gaseous In(NMe2)2, name: bis(dimethylamido)indium | binary-encounter-Bethe (BEB) theory on Hartree-Fock orbitals with an ωB97M-V threshold (remark: not checked against measurements; its ionization threshold is unsure) | Maxwellian EII rate coefficient at kT_e = 2 eV: 9.5e-16 m³/s | Maxwellian EII rate coefficient at kT_e = 3 eV: 5.6e-15 m³/s | Maxwellian EII rate coefficient at kT_e = 5 eV: 3e-14 m³/s | Maxwellian EII rate coefficient at kT_e = 10 eV: 1.4e-13 m³/s
gaseous AlMe2(O2CH), name: (formato)dimethylaluminium | binary-encounter-Bethe (BEB) theory on Hartree-Fock orbitals with an ωB97M-V threshold (remark: not checked against measurements) | Maxwellian EII rate coefficient at kT_e = 2 eV: 2e-16 m³/s | Maxwellian EII rate coefficient at kT_e = 3 eV: 1.9e-15 m³/s | Maxwellian EII rate coefficient at kT_e = 5 eV: 1.4e-14 m³/s | Maxwellian EII rate coefficient at kT_e = 10 eV: 7.9e-14 m³/s
gaseous TiF2(OH)2, name: difluorodihydroxotitanium | binary-encounter-Bethe (BEB) theory on Hartree-Fock orbitals with an ωB97M-V threshold (remark: not checked against measurements; Hartree-Fock's electronic state may differ from DFT's) | Maxwellian EII rate coefficient at kT_e = 2 eV: 4e-17 m³/s | Maxwellian EII rate coefficient at kT_e = 3 eV: 5.2e-16 m³/s | Maxwellian EII rate coefficient at kT_e = 5 eV: 5.1e-15 m³/s | Maxwellian EII rate coefficient at kT_e = 10 eV: 3.7e-14 m³/s
gaseous IrOBr4, name: tetrabromooxoiridium | binary-encounter-Bethe (BEB) theory on Hartree-Fock orbitals with an ωB97M-V threshold (remark: not checked against measurements; its ionization threshold is unsure; Hartree-Fock's electronic state may differ from DFT's) | Maxwellian EII rate coefficient at kT_e = 2 eV: 5.4e-16 m³/s | Maxwellian EII rate coefficient at kT_e = 3 eV: 4.6e-15 m³/s | Maxwellian EII rate coefficient at kT_e = 5 eV: 3e-14 m³/s | Maxwellian EII rate coefficient at kT_e = 10 eV: 1.5e-13 m³/s
gaseous Zn(allyl)Cl, name: (allyl)chlorozinc | binary-encounter-Bethe (BEB) theory on Hartree-Fock orbitals with an ωB97M-V threshold (remark: not checked against measurements) | Maxwellian EII rate coefficient at kT_e = 2 eV: 3.5e-16 m³/s | Maxwellian EII rate coefficient at kT_e = 3 eV: 2.7e-15 m³/s | Maxwellian EII rate coefficient at kT_e = 5 eV: 1.8e-14 m³/s | Maxwellian EII rate coefficient at kT_e = 10 eV: 9e-14 m³/s
gaseous IrCl3(NH2), name: amidotrichloroiridium | binary-encounter-Bethe (BEB) theory on Hartree-Fock orbitals with an ωB97M-V threshold (remark: not checked against measurements; Hartree-Fock's electronic state may differ from DFT's) | Maxwellian EII rate coefficient at kT_e = 2 eV: 2.9e-16 m³/s | Maxwellian EII rate coefficient at kT_e = 3 eV: 2.8e-15 m³/s | Maxwellian EII rate coefficient at kT_e = 5 eV: 2e-14 m³/s | Maxwellian EII rate coefficient at kT_e = 10 eV: 1.1e-13 m³/s
gaseous MoF2(NH2), name: amidodifluoromolybdenum | binary-encounter-Bethe (BEB) theory on Hartree-Fock orbitals with an ωB97M-V threshold (remark: not checked against measurements; Hartree-Fock's electronic state may differ from DFT's) | Maxwellian EII rate coefficient at kT_e = 2 eV: 1.6e-16 m³/s | Maxwellian EII rate coefficient at kT_e = 3 eV: 1.3e-15 m³/s | Maxwellian EII rate coefficient at kT_e = 5 eV: 8.5e-15 m³/s | Maxwellian EII rate coefficient at kT_e = 10 eV: 4.8e-14 m³/s
gaseous Si2HCl5, name: pentachlorodisilane | binary-encounter-Bethe (BEB) theory on Hartree-Fock orbitals with an ωB97M-V threshold (remark: not checked against measurements) | Maxwellian EII rate coefficient at kT_e = 2 eV: 2.6e-16 m³/s | Maxwellian EII rate coefficient at kT_e = 3 eV: 2.8e-15 m³/s | Maxwellian EII rate coefficient at kT_e = 5 eV: 2.2e-14 m³/s | Maxwellian EII rate coefficient at kT_e = 10 eV: 1.3e-13 m³/s
gaseous SiCp, name: (cyclopentadienyl)silicon | binary-encounter-Bethe (BEB) theory on Hartree-Fock orbitals with an ωB97M-V threshold (remark: not checked against measurements) | Maxwellian EII rate coefficient at kT_e = 2 eV: 2.1e-15 m³/s | Maxwellian EII rate coefficient at kT_e = 3 eV: 8.8e-15 m³/s | Maxwellian EII rate coefficient at kT_e = 5 eV: 3.5e-14 m³/s | Maxwellian EII rate coefficient at kT_e = 10 eV: 1.3e-13 m³/s
gaseous AlCpMe2, name: (cyclopentadienyl)dimethylaluminium | binary-encounter-Bethe (BEB) theory on Hartree-Fock orbitals with an ωB97M-V threshold (remark: not checked against measurements) | Maxwellian EII rate coefficient at kT_e = 2 eV: 7.5e-16 m³/s | Maxwellian EII rate coefficient at kT_e = 3 eV: 5e-15 m³/s | Maxwellian EII rate coefficient at kT_e = 5 eV: 2.9e-14 m³/s | Maxwellian EII rate coefficient at kT_e = 10 eV: 1.4e-13 m³/s
gaseous TaI5, name: tantalum pentaiodide | binary-encounter-Bethe (BEB) theory on Hartree-Fock orbitals with an ωB97M-V threshold (remark: not checked against measurements; its ionization threshold is unsure; Hartree-Fock's electronic state may differ from DFT's) | Maxwellian EII rate coefficient at kT_e = 2 eV: 1.7e-15 m³/s | Maxwellian EII rate coefficient at kT_e = 3 eV: 1.2e-14 m³/s | Maxwellian EII rate coefficient at kT_e = 5 eV: 6.3e-14 m³/s | Maxwellian EII rate coefficient at kT_e = 10 eV: 2.7e-13 m³/s
gaseous Te2, name: ditellurium | binary-encounter-Bethe (BEB) theory on Hartree-Fock orbitals with an ωB97M-V threshold (remark: not checked against measurements; its ionization threshold is unsure) | Maxwellian EII rate coefficient at kT_e = 2 eV: 1.5e-15 m³/s | Maxwellian EII rate coefficient at kT_e = 3 eV: 8e-15 m³/s | Maxwellian EII rate coefficient at kT_e = 5 eV: 3.5e-14 m³/s | Maxwellian EII rate coefficient at kT_e = 10 eV: 1.3e-13 m³/s
gaseous ZrCl2(OEt), name: dichloro(ethoxo)zirconium | binary-encounter-Bethe (BEB) theory on Hartree-Fock orbitals with an ωB97M-V threshold (remark: not checked against measurements; Hartree-Fock's electronic state may differ from DFT's) | Maxwellian EII rate coefficient at kT_e = 2 eV: 5.4e-16 m³/s | Maxwellian EII rate coefficient at kT_e = 3 eV: 3.6e-15 m³/s | Maxwellian EII rate coefficient at kT_e = 5 eV: 2.2e-14 m³/s | Maxwellian EII rate coefficient at kT_e = 10 eV: 1.2e-13 m³/s
gaseous Si(NiPr2), name: (diisopropylamido)silicon | binary-encounter-Bethe (BEB) theory on Hartree-Fock orbitals with an ωB97M-V threshold (remark: not checked against measurements) | Maxwellian EII rate coefficient at kT_e = 2 eV: 1.8e-15 m³/s | Maxwellian EII rate coefficient at kT_e = 3 eV: 8.1e-15 m³/s | Maxwellian EII rate coefficient at kT_e = 5 eV: 3.7e-14 m³/s | Maxwellian EII rate coefficient at kT_e = 10 eV: 1.6e-13 m³/s
gaseous Ti(OMe)2, name: dimethoxotitanium | binary-encounter-Bethe (BEB) theory on Hartree-Fock orbitals with an ωB97M-V threshold (remark: not checked against measurements; Hartree-Fock's electronic state may differ from DFT's) | Maxwellian EII rate coefficient at kT_e = 2 eV: 6.5e-16 m³/s | Maxwellian EII rate coefficient at kT_e = 3 eV: 3.5e-15 m³/s | Maxwellian EII rate coefficient at kT_e = 5 eV: 1.8e-14 m³/s | Maxwellian EII rate coefficient at kT_e = 10 eV: 8.5e-14 m³/s
gaseous SnCl2(NHMe2), name: dichloro(dimethylamine)tin | binary-encounter-Bethe (BEB) theory on Hartree-Fock orbitals with an ωB97M-V threshold (remark: not checked against measurements) | Maxwellian EII rate coefficient at kT_e = 2 eV: 5.6e-16 m³/s | Maxwellian EII rate coefficient at kT_e = 3 eV: 4.2e-15 m³/s | Maxwellian EII rate coefficient at kT_e = 5 eV: 2.6e-14 m³/s | Maxwellian EII rate coefficient at kT_e = 10 eV: 1.3e-13 m³/s